DFT results

formula	system	method	remark	adsorption energy relative to the isolated gas-phase atom (positive = exothermic) [eV]
a single Sb adatom on monolayer 1T-SnS2	unreacted with the surface	r2SCAN+rVV10	this method missed its lab check	0.80
single gold adatom on the (110) surface of tungsten with half a monolayer of oxygen ordered (2×1) in threefold hollow sites	adsorption only, no surface reaction	DFT-PBEsol	the same calculation in r2SCAN+rVV10 missed its lab check	3.39